Computed values

a free-standing (100) film of 6 cation layers cut from polar orthorhombic (Pca21) HfO2 (polar axis c, 1×2 cell, bare, doped with 1 Mg for Hf and 1 O vacancy per 51 Å² cell, dopants in the second cation layer) was studied in LDA on r2SCAN+rVV10 geometries (remark: not checked against measurements), where its Mg doping energy relative to NaCl-structure MgO as reactant and monoclinic HfO₂ as product equals 0.799 eV per Mg and its Δ(E_vac,near − E_vac,far) on doping (faces near to and far from the dopants) equals 0.17 eV.

an isolated slab with 6 metal-atom layers built from bulk P21/c ZrO₂ in the (001) orientation (2×1 cell, bare, doped with 1 Mg for Zr and 1 O vacancy per 54 Å² cell, dopants in the second cation layer) was studied in one-shot HSE06 on r2SCAN+rVV10 orbitals and geometries (remark: not checked against measurements), where its Mg doping energy relative to NaCl-structure MgO as reactant and monoclinic ZrO₂ as product equals 0.832 eV per Mg.